Computed values

Q: What does transition-state theory on HSE06-D3(BJ)//r2SCAN+rVV10 give for the reaction C3H9Si* + H2 → C3H10Si + H* at a full inhibitor layer of hexamethyldisilazane (bound by SiMe3(NHSiMe3) + H* → SiC3H9* + SiC3H11N; 2.8 per nm²) on a-SiO₂ (4.1 OH/nm²) (1.45 nm² supercell, gas pressure 10 Pa) (remark: r2SCAN+rVV10 missed its lab check on layers' densities and losses; one patch of a glass that a learned potential made; the loss may only thin the layer; the slab has a lower form)?
A: The log10 of the net turnover frequency in s⁻¹ at 150 °C, neglecting competing reactions is -26.7, the log10 of the net turnover frequency in s⁻¹ at 250 °C, neglecting competing reactions is -21.0, the log10 of the net turnover frequency in s⁻¹ at 350 °C, neglecting competing reactions is -17.2 and the log10 of the net turnover frequency in s⁻¹ at 450 °C, neglecting competing reactions is -14.4.